DFT results

[PBE+D3(BJ)] CdBe4STe4 [Imm2] (remark: doubtful): me* = 0.40 mₑ
[r²SCAN] monoclinic SiGe₇ [Cm, No. 8], at 2 GPa: first-shell Ge bond distance (max.) = 2.448 Å, ΔV/V = -2.478 %
[LDA] cubic AgCuNiSn [F4̄3m, No. 216]: density of states within about 0.2 eV of the Fermi energy = 0.373 states/eV per atom, ⟨vF⟩ = 8.772 10⁵ m/s
[WC] InGaNSb [R3m] (remark: doubtful): ⟨vF⟩ = 4.490 10⁵ m/s
[HSEsol] ZnFeO2 [P4/mmm]: net spin moment = 1.01 μB/atom
[r²SCAN] trigonal MgCdZn₂S₄ [P3m1, No. 156], +2% biaxial strain in the (0001) plane: a = 4.015 Å, length of lattice vector c = 12.78 Å, volumetric mass density = 3.685 g/cm3, average nearest-neighbor distance = 2.390 Å, shortest Zn–X distance (X in the first shell) = 2.333 Å, first-shell Zn bond distance (max.) = 2.419 Å
[AM05] matlockite-type BaFCl, +0.5% uniaxial strain along [110]: me* = 0.56 mₑ
[r²SCAN] Ta4Co7Ge6 [Im-3m] (remark: doubtful): ΔHf = -0.23 eV per atom
[GGA-PBEsol] Y2AlN3 [P-3m1], at 8 GPa (remark: doubtful: the gap is so narrow that the bands may be inverted): me* = 0.25 mₑ
[GGA-PBEsol] trigonal AgCuAl₃ [P3m1, No. 156], -0.8% biaxial strain in the (0001) plane: out-of-plane strain ε⊥ for the (0001) orientation = 0.654 %
[GGA-PBE] trigonal PtAgSn₂ [P3̄m1, No. 164]: density of states within about 0.2 eV of the Fermi energy = 0.404 states/eV per atom, ⟨vF⟩ = 8.439 10⁵ m/s, VRH shear modulus G = 22.83 GPa, polycrystalline Young's modulus (Hill) = 62.45 GPa, elastic stiffness constant C11 = 101.7 GPa, elastic stiffness constant C12 = 73.28 GPa
[GGA-PBEsol] Mg3CdO4 [C2/m]: average Cd-site bond length (6 nearest neighbors) = 2.290 Å
[HSE06@PBE] AlBN2 [P3m1]: calculated band-gap energy = 5.55 eV
[PBE+U] orthorhombic Fe₂Bi₂Pb₄O₁₃ [Imm2, No. 44]: ΔHf = -1.40 eV per atom
[GGA-PBE] monoclinic SnGeSi₂O₈ [C2, No. 5], -2% uniaxial strain along [100]: me* = 0.61 mₑ
[GFN1-xTB (tight binding)] anatase titanium dioxide, -1.2% uniaxial strain along [001]: strain energy Es = 0.322 meV/atom, applied uniaxial stress (σ > 0 for tension) = -0.806 GPa